| crystal | symmetry | system | theory | remark | result |
|---|---|---|---|---|---|
| Al1 N1 | - | (11-20) face, 6.2 Å thick | DFT (PBEsol) | - | mean distance to the nearest neighbour 1.823 Å; distance between the film's outermost nuclei 4.662 Å; shortest distance between two atoms 1.792 Å |
| layered perovskite KLaTiO4 | - | (100) face, 9.5 Å thick | DFT (PBEsol) | - | mean distance to the nearest neighbour 2.098 Å; distance between the film's outermost nuclei 7.979 Å; shortest distance between two atoms 1.715 Å |
| ordered Hf0.5Zr0.5S2 | P2/m | two-dimensional structure, 2L | PBE+D3(BJ) | - | mean distance to the nearest neighbour 2.545 Å; height between the outermost atoms 8.688 Å; mean spacing of the layers 5.767 Å |
| millerite (NiS) | R3m | (11-20) surface, 9.4 Å film | DFT (PBEsol) | - | mean distance to the nearest neighbour 2.181 Å; distance between the film's outermost nuclei 8.055 Å; shortest distance between two atoms 2.161 Å |
| Br1 Cr1 S1 | Pmmn | two-dimensional structure, 2L | rev-vdW-DF2 | - | mean distance to the nearest neighbour 2.422 Å; height between the outermost atoms 13.69 Å; mean spacing of the layers 8.058 Å |
| In1 N4 Sb1 Sr2 | C2/m | (100) face, 17.4 Å thick | DFT (PBE) | - | mean distance to the nearest neighbour 2.308 Å; distance between the film's outermost nuclei 16.60 Å; shortest distance between two atoms 2.118 Å |
| Ca1 Mn5 S6 | C2/m | (100) face, 11.1 Å thick | DFT (PBE) | not the ground state | mean distance to the nearest neighbour 2.462 Å; distance between the film's outermost nuclei 9.606 Å; shortest distance between two atoms 2.339 Å |
| Cu1 Se2 | Pnnm | (010) face, 15.3 Å thick | DFT (PBEsol) | - | mean distance to the nearest neighbour 2.404 Å; distance between the film's outermost nuclei 13.72 Å; shortest distance between two atoms 2.346 Å |
| Al1 Zr3 | Pm-3m | (111) face, 5.1 Å thick | DFT (PBE) | - | mean distance to the nearest neighbour 2.931 Å; distance between the film's outermost nuclei 2.431 Å; shortest distance between two atoms 2.931 Å |
| Fe2 Ni3 | R-3m | (10-11) face, 8.5 Å thick | DFT (PBEsol) | - | mean distance to the nearest neighbour 2.398 Å; distance between the film's outermost nuclei 7.909 Å; shortest distance between two atoms 2.370 Å |
| ZrPtSi2 | Pmc21 | (010) surface, 13.9 Å film | DFT (PBEsol) | - | mean distance to the nearest neighbour 2.532 Å; distance between the film's outermost nuclei 12.82 Å; shortest distance between two atoms 2.444 Å |
| Co1 Fe1 | Pm-3m | (110) face, 15.4 Å thick | DFT (PBEsol) | doubtful: the cells may differ in a second way, such as a distortion that only some of them made, so their differences needn't come from the stated change | mean distance to the nearest neighbour 2.378 Å; distance between the film's outermost nuclei 14.39 Å; shortest distance between two atoms 2.315 Å |